At the MACE-MPA-0 (machine-learned potential) level, SrCaO2 [P-3m1] shows a modulus of rigidity (Hill average) of 47.76 GPa, a Young's modulus E in the Hill approximation of 122.5 GPa, an elastic stiffness coefficient c11 of 176.4 GPa, an elastic stiffness coefficient c12 of 76.02 GPa, an elastic stiffness coefficient c13 of 23.65 GPa and an elastic stiffness coefficient c33 of 247.6 GPa.
According to DFT-r2SCAN, Pd2AuSn [P4/mmm] has a B_0 of 154 GPa.
At the SCAN level, KB2AsO6 [R-3] (on the lattice of KB2SbO6) (remark: doubtful) shows a reciprocal of the direction-averaged inverse hole effective mass of 3.382 mₑ.
According to DFT-PBEsol, CsNa2Bi [R-3m] has a mean atomic volume of 39 Å³ per atom.
At the DFT-PBEsol level, SrRhF6 [R-3m] shows an E_f of -2.4 eV/atom.
At the DFT-HSE06 level, K2MnGeF6 [R-3] (spins 120° spiral) (remark: doubtful: the k-mesh, or the interpolation on it, may be too coarse) shows an energy relative to the ferromagnetically initialized state of -3.685 meV per Mn atom.
At the DFT-PBEsol level, Ti6MoCu [Pmmm] shows a B_0 of 132 GPa.
According to DFT-PBEsol, CoIn [C2/m] has a magnetic moment of 0.5 μB per atom.